Simulation summary

Formula	Symmetry	System	Functional	Remark	Isotropic hyperfine interaction with the ²⁹Si nucleus [MHz]	Anisotropic part b of the silicon-29 hyperfine interaction (where A∥ = a + 2b) [MHz]
4H-SiC	-	complex formed by antisite C on the Si sublattice and P replacing Si, 4H polytype, charge 0, spin 1/2, on the quasi-cubic site of Si and the quasi-cubic site of Si, about C1 symmetry, nucleus: Si with 4 C at 1.88 to 1.93 Å, 3.03 Å from the atom with the most spin	PBEsol on HSE06 geometries	this charge is never the stable one; the isotropic part lacks core polarization	-26.2	-1.44
diamond cubic Si	No. 227	complex formed by Te on a lattice site and O at an interstitial site, charge +1, spin 1/2, about Cs symmetry, nucleus: Si with 3 Si at 2.32 to 2.35 Å and 1 Te at 2.68 Å, with the most spin, mean of 2 alike	DD-PBE0 on HSE06 geometries	probably depends on the cell's size; the isotropic part lacks core polarization	-22.5	-12.5